silica (SiO₂) (space group #9), (010) facet, 4.3 Å thin film
functional: LDA
surface energy per unit area: 0.67 J m-2
experimental value: SiO2 (phase not stated): mean surface energy 0.3 J/m²

TaNbC₂ (tantalum niobium carbide) (space group #166), (112̄0) facet, 7.8 Å thin film
functional: LDA
surface energy per unit area: 3.79 J m-2

wurtzite cadmium telluride (101̄0), 16.2 Å thin film
functional: PBE
surface energy per unit area: 0.18 J m-2

KRbAu₂ intermetallic (space group #225), (110) facet, 8.7 Å thin film
functional: PBE+D3
surface energy per unit area: 0.45 J m-2

B1 cerium monosulfide (110), 11.9 Å thin film
functional: MACE-MPA-0 (machine-learned potential)
surface energy per unit area: 1.09 J m-2

manganese phosphide (MnP) (space group #62), (001) facet, 5.8 Å thin film
functional: r2SCAN
remark: doubtful: it includes the strain energy of another functional's geometry
surface energy per unit area: 2.40 J m-2

TiMoN₂ (titanium molybdenum nitride) (space group #164), (101̄0) facet, 9.8 Å thin film
functional: r2SCAN
remark: doubtful: it includes the strain energy of another functional's geometry
surface energy per unit area: 2.05 J m-2

CaAl₂PbSi (calcium aluminum lead silicide) (space group #156), (112̄0) facet, 6.5 Å thin film
functional: PBE
surface energy per unit area: 0.59 J m-2

Ga₄P₂AsSb (112̄0) (space group #160), 6.0 Å thin film
functional: PBEsol
surface energy per unit area: 0.69 J m-2

Cd₃Hg₂S₃Se₂ (112̄0) (space group #160), 8.6 Å thin film
functional: r2SCAN+D3(BJ)-ATM
remark: doubtful: it includes the strain energy of another functional's geometry
surface energy per unit area: 0.40 J m-2

KIn₄ intermetallic (space group #139), (100) facet, 4.9 Å thin film
functional: PBE
surface energy per unit area: 0.37 J m-2

silicon carbide (SiC) (space group #194), (101̄0) facet, 12.4 Å thin film
functional: non-SCC DFTB (tight binding)
surface energy per unit area: 1.43 J m-2
experimental value: SiC (hexagonal, P63mc): mean surface energy 3 J/m²

NiFe intermetallic (space group #166), (101̄0) facet, 5.7 Å thin film
functional: MACE-MPA-0 (machine-learned potential)
surface energy per unit area: 2.31 J m-2

WVN2 (space group P-3m1), (10-10) surface, 9.7 Å film
functional: PET-MAD-S 1.6 (machine-learned potential)
surface energy per unit area: 2.19 J m-2

KLaTi₂O₆ (potassium lanthanum titanium oxide) (space group #121), (100) facet, 8.2 Å thin film
functional: PBEsol
surface energy per unit area: 1.01 J m-2

Ta2Nb3N5 (space group C2), (100) surface, 20.7 Å film
functional: PBE
surface energy per unit area: 3.02 J m-2

Y₂GaInN₄ (yttrium gallium indium nitride) (space group #166), (112̄0) facet, 8.4 Å thin film
functional: revPBE
remark: doubtful: it includes the strain energy of another functional's geometry
surface energy per unit area: 1.63 J m-2

diiron boride (Fe₂B) (space group #140), (101) facet, 8.0 Å thin film
functional: r2SCAN
remark: doubtful: it includes the strain energy of another functional's geometry
surface energy per unit area: 2.63 J m-2

dhcp Al (space group P63/mmc), (0001) surface, 11.8 Å film
functional: LDA
remark: doubtful: it includes the strain energy of another functional's geometry
surface energy per unit area: 1.00 J m-2
experimental value: Al (Fm-3m): mean surface energy 0.98 J/m² (solid-vapor surface)

zinc silicon nitride (ZnSiN₂) (space group #160), (112̄0) facet, 7.6 Å thin film
functional: PET-OMat-S (machine-learned potential)
surface energy per unit area: 1.07 J m-2

Sn₄GeSeTe₄ (112̄0) (space group #160), 6.6 Å thin film
functional: LDA
remark: doubtful: it includes the strain energy of another functional's geometry
surface energy per unit area: 0.45 J m-2

Sr₂PtAgAs₂ (strontium platinum silver arsenide) (space group #187), (112̄0) facet, 8.7 Å thin film
functional: PBEsol
surface energy per unit area: 0.95 J m-2

NbW₄ intermetallic (space group #69), (010) facet, 6.7 Å thin film
functional: MACE-MPA-0 (machine-learned potential)
surface energy per unit area: 3.04 J m-2

HZO (HfZrO₄) (space group #59), (010) facet, 5.4 Å thin film
functional: PBEsol
surface energy per unit area: 1.84 J m-2